DFT results

[DFT-r2SCAN] V_O near the a-HfO2/a-Al2O3 interface, a-Al2O3 side, 0.1 Å from interface 1, local coordination 1 Al + 2 Hf (remark: one site in one model; shallow levels aren't counted; the defect moves or rebonds away from this site; a lower structure may be missing): stable charge with the Fermi level at the VBM of amorphous HfO2 = 2 e, stable charge with the Fermi level at the CBM of amorphous HfO2 = -1 e
[HISS] an O vacancy with added H near the interface of amorphous HfO2 on amorphous SiO2, 0.8 Å into the amorphous SiO2 from interface 1 (remark: one site in one model; shallow levels aren't counted; the passivant doesn't stay bonded at the defect; includes a wider rearrangement of the stack): stable charge with the Fermi level at the VBM of amorphous HfO2 = 3 e, stable charge with the Fermi level at the CBM of amorphous HfO2 = -1 e